Computed values

## titanium platinum sulfide (TiPtS$_4$) (#109)
mBEEF results
DOS near E$_F$ (about ±0.4 eV): 0.409 states/eV per atom

## L12 TaCo3 (Pm-3m), Au substituting for Co, 1 in 24
DFT (r2SCAN) results
DOS near E$_F$ (about ±0.4 eV): 0.794 states/eV per atom

## yttrium platinum aluminum silicide (Y$_2$Pt$_3$AlSi$_4$) (#115), neutral nitrogen interstitial (N$_{\mathrm{i}}$), 30-atom cell
hybrid DFT (HSE06) results
DOS near E$_F$ (about ±0.4 eV): 0.257 states/eV per atom

## magnesium gallium nitride (Mg$_4$Ga$_2$N) (#141)
DFT-LDA results
DOS near E$_F$ (about ±0.4 eV): 0.156 states/eV per atom